First-principles data

## InB4P4Sb (Imm2, no. 44)
MACE-MPA-0 (machine-learned potential) results
formation energy: 0.0 eV/atom

## Sb3As5O14 (P-1, no. 2)
SevenNet-l3i5+D3(BJ) (machine-learned potential) results
formation energy: -1.2 eV/atom